DFT results

compound & symmetry & method & anisotropic Eliashberg Tc [K] \\
\hline
Li4Sr3Sb4 & Immm, No. 71 & anisotropic Eliashberg theory in PBEsol & 0.0 \\
YTh2 & I4/mmm, No. 139 & anisotropic Eliashberg theory in PBEsol & 1.8 \\
LaGaSb2 & C222_1, No. 20 & anisotropic Eliashberg theory in PBEsol & 0.0 \\
LiZr2MoIn2 & P4/mmm, No. 123 & anisotropic Eliashberg theory in PBEsol & 6.5 \\
AgSe2 & Pa-3, No. 205 & anisotropic Eliashberg theory in PBEsol & 2.6 \\
ThIr3P & I4mm, No. 107 & anisotropic Eliashberg theory in PBEsol & 0.6 \\
SrSn2 & R-3m, No. 166 & anisotropic Eliashberg theory in PBEsol & 0.0 \\
WReB & Ima2, No. 46 & anisotropic Eliashberg theory in PBEsol & 6.1 \\
SrAu4Tl & F-43m, No. 216 & anisotropic Eliashberg theory in PBEsol & 3.9 \\
CsCl-type LuZn & - & anisotropic Eliashberg theory in PBEsol & 0.6 \\
PtAg & P-6m2 & anisotropic Eliashberg theory in PBEsol & 0.0 \\
LaN2 & C2/c, No. 15 & anisotropic Eliashberg theory in PBEsol & 0.7 \\